Computed values

PBEsol gives the (100) facet of AgSn₅ [Cmmm, No. 65] (d_slab = 7.5 Å) (remark: doubtful) a density of states within about 0.2 eV of the Fermi level of 0.589 states/eV per atom.

LDA gives ZrNiSi₂ [Cmcm, No. 63] a density of states within about 0.2 eV of the Fermi level of 0.203 states/eV per atom.

r²SCAN gives Mg-site Li in Ca₃MgO₄ [Pmmm, No. 47] (1 of 4 replaced) a lattice constant a of 3.305 Å, a lattice constant b of 4.717 Å, a lattice constant c of 6.593 Å, a mean distance from the doped site to its 6 nearest neighbours of 2.422 Å and a change in volume per atom of 0.799 %.

PBEsol gives Ca₂Ag₄ZnGa₃ [P4̄m2, No. 115] a density of states within about 0.4 eV of the Fermi level of 0.460 states/eV per atom.

LDA predicts that a sheet of GaBNP [C2/m, No. 12] (3 monolayers) has an ionization potential of 5.80 eV.

r²SCAN gives the (11-20) surface of Hf3VAl2C2 [P3m1] (6.3 Å film) a surface energy of 2.31 J/m².

PBEsol gives RuRh₂Pt [I4̄m2, No. 119] a density of states within about 0.4 eV of the Fermi level of 1.223 states/eV per atom.

TM gives a sheet of Sn₂TeS₆ [P3̄1m, No. 162] (2 monolayers) an ionization potential of 6.00 eV.

MACE-MPA-0 (machine-learned potential) predicts that RhPdAs [P-62m] has a lowest optical phonon at the zone centre (negative if imaginary) of 55.10 cm⁻¹.

r²SCAN predicts that the (101) facet of Mg₃Ge₂ [P4₃2₁2, No. 96] (d_slab = 9.9 Å) has a surface energy of 0.65 J/m².

HISS+SOC predicts that the (11-20) surface of NiAs-type MgSe [P63/mmc] (11.5 Å film) has a calculated band gap of 3.49 eV. Experiment gives bulk MgSe (zinc blende, F-43m) a band gap of 4.05 eV (300 K).

HSE06 predicts that the (112̄0) facet of SrIrCoO₆ [P312, No. 149] (d_slab = 5.1 Å) (remark: doubtful: it includes the strain energy of another functional's geometry) has a surface energy of 0.65 J/m².